Y4AuAsSe2 in P2/m, +1.6% uniaxial strain along [010]
functional: r²SCAN
longest Au bond length in the first coordination shell: 2.903 Å
mean ε_trans: -0.511 %